Calculated properties

Task: estimate the HISS result for the (001) surface of YAgS2 in P-421m (12.2 Å film).
Answer: electron affinity (EA) 3.06 eV

Q: What does DFT (r2SCAN) give for Ag<sub>3</sub>LiCl<sub>4</sub>(1 0 0) surface in I-42m, tetragonal (d<sub>slab</sub> = 5.8 Å)?
A: The electron affinity (EA) is 4.36 eV.